{"compound": "an O vacancy in amorphous In-Zn oxide (In:Zn = 1:3)", "system": "153-atom sample no. 1", "method": "HISS + transition-state theory with r2SCAN prefactors", "remark": "a learned potential made the glass; not checked against measurements", "activation energy of the defect diffusion coefficient, charge +2, 100–400 °C [eV]": 1.04, "log10 D_0 (cm²/s), q = +2, 100–400 °C": -0.8}
{"compound": "hydrogen interstitial (H_i) in amorphous In-Ga oxide with In:Ga = 3:1", "system": "sample #3, 180 atoms", "method": "HISS + transition-state theory with r2SCAN prefactors", "remark": "a learned potential made the glass; the activation energy is too high, to judge by measurements", "activation energy of the defect diffusion coefficient, charge +1, 100–400 °C [eV]": 1.35, "log10 D_0 (cm²/s), q = +1, 100–400 °C": -0.9}
{"compound": "hydrogen interstitial (H_i) in amorphous Ga-Zn oxide with Ga:Zn = 2:1", "system": "average of all samples", "method": "r2SCAN + transition-state theory", "remark": "a learned potential made the glass; the activation energy is too high, to judge by measurements", "activation energy of the defect diffusion coefficient, charge +1, 100–400 °C [eV]": 1.19}
{"compound": "hydrogen interstitial (H_i) in amorphous In-Ga oxide with In:Ga = 1:5", "system": "sample #7, 180 atoms", "method": "HSE06 + transition-state theory with r2SCAN prefactors", "remark": "a learned potential made the glass; the activation energy is too high, to judge by measurements", "activation energy of the defect diffusion coefficient, charge +1, 100–400 °C [eV]": 1.31, "log10 D_0 (cm²/s), q = +1, 100–400 °C": -1.0}
{"compound": "interstitial H in amorphous In-Ga-Zn oxide (In:Ga:Zn = 1:3:2)", "system": "168-atom sample no. 7", "method": "r2SCAN + transition-state theory", "remark": "a learned potential made the glass; the activation energy is too high, to judge by measurements", "activation energy of the defect diffusion coefficient, charge +1, 100–400 °C [eV]": 1.06, "log10 D_0 (cm²/s), q = +1, 100–400 °C": -1.7}
{"compound": "interstitial hydrogen in amorphous indium gallium zinc oxide (In:Ga:Zn = 1:1:4)", "system": "average of all samples", "method": "HSE06 (relaxed in HSE06) + transition-state theory with r2SCAN prefactors", "remark": "a learned potential made the glass; the activation energy is too high, to judge by measurements", "activation energy of the defect diffusion coefficient, charge +1, 100–400 °C [eV]": 1.18}
{"compound": "interstitial H in amorphous In-Ga oxide (In:Ga = 1:1)", "system": "180-atom sample no. 6", "method": "r2SCAN + transition-state theory", "remark": "a learned potential made the glass; the activation energy is too high, to judge by measurements", "activation energy of the defect diffusion coefficient, charge +1, 100–400 °C [eV]": 1.40, "log10 D_0 (cm²/s), q = +1, 100–400 °C": -0.9}
{"compound": "hydrogen interstitial (H_i) in amorphous Ga-Zn oxide with Ga:Zn = 1:5", "system": "sample #3, 150 atoms", "method": "HSE06 + transition-state theory with r2SCAN prefactors", "remark": "a learned potential made the glass; the activation energy is too high, to judge by measurements", "activation energy of the defect diffusion coefficient, charge +1, 100–400 °C [eV]": 0.96, "log10 D_0 (cm²/s), q = +1, 100–400 °C": -1.6}
{"compound": "interstitial H in amorphous In-Ga-Zn oxide (In:Ga:Zn = 1:4:1)", "system": "174-atom sample no. 6", "method": "r2SCAN + transition-state theory", "remark": "a learned potential made the glass; the activation energy is too high, to judge by measurements", "activation energy of the defect diffusion coefficient, charge +1, 100–400 °C [eV]": 1.46, "log10 D_0 (cm²/s), q = +1, 100–400 °C": -0.7}
{"compound": "an O vacancy in amorphous InGaZnO4 (cooled at 3 K/ps)", "system": "168-atom sample no. 6", "method": "HISS + transition-state theory with r2SCAN prefactors", "remark": "a learned potential made the glass; not checked against measurements", "activation energy of the defect diffusion coefficient, charge +2, 100–400 °C [eV]": 1.66, "log10 D_0 (cm²/s), q = +2, 100–400 °C": -1.6}
{"compound": "interstitial hydrogen in amorphous indium gallium zinc oxide (In:Ga:Zn = 2:3:1)", "system": "sample #6, 174 atoms", "method": "HSE06 + transition-state theory with r2SCAN prefactors", "remark": "a learned potential made the glass; the activation energy is too high, to judge by measurements", "activation energy of the defect diffusion coefficient, charge +1, 100–400 °C [eV]": 1.31, "log10 D_0 (cm²/s), q = +1, 100–400 °C": -2.4}
{"compound": "an O vacancy in amorphous In-Ga-Zn oxide (In:Ga:Zn = 4:2:3)", "system": "168-atom sample no. 1", "method": "DD-PBE0 + transition-state theory with r2SCAN prefactors", "remark": "a learned potential made the glass; not checked against measurements", "activation energy of the defect diffusion coefficient, charge +2, 100–400 °C [eV]": 1.64, "log10 D_0 (cm²/s), q = +2, 100–400 °C": 0.0}